DFT results

| formula | space group | system | theory | unit-cell parameter a [angstrom] | cell length b [angstrom] | unit cell dimension c [angstrom] | density [g/cm3] | mean distance to the closest neighbouring atom [angstrom] | mean distance between the silver site and the 2 closest atoms [angstrom] |
|---|---|---|---|---|---|---|---|---|---|
| Ag2GaAlO4 | P2/m | at 7.5 GPa | DFT-PBE | 5.072 | 2.920 | 6.376 | 6.863 | 1.968 | 2.089 |